{"compound": "Sn2InN", "space_group": "R3m, No. 160", "method": "HSE06 hybrid DFT", "calculated bandgap energy [eV]": 0.00}
{"compound": "K2NaRbAg2Bi2", "space_group": "Pm, No. 6", "method": "revPBE0", "calculated bandgap energy [eV]": 1.70}